Calculated properties

Within BEEF-vdW, B at an interstitial site in Ca3Pd12Ag (Im-3m) is found to have a binding energy of one added B atom of 1.84 eV, a volume that one added B atom takes up of 6.5 Å³ and a change of the cell's net moment with one B atom added of 0.00 μB.
Within r2SCAN, interstitial B in Y9Rh4Pd23 (P4/mmm) is found to have a binding energy of one added B atom of 2.80 eV, a volume that one added B atom takes up of 7.2 Å³ and a change of the cell's net moment with one B atom added of 3.41 μB.